The reaction C5H13O2Si* → C3H7* + C2H6O2Si* at a full inhibitor layer of trimethoxy(propyl)silane (bound by Si(nPr)(OMe)3 → SiC5H13O2* + CH3O*; 1.3 per nm²) on bare TiSi2 (C54) (001) (surface cell area 1.57 nm²) was studied in transition-state theory on r2SCAN+rVV10 (remark: this method missed its lab check on layers' densities and losses; other bonds change too; the products may lie far above their lowest places; the slab has a lower form), where its log10(k_rev/s⁻¹) at 250 °C equals 4.3.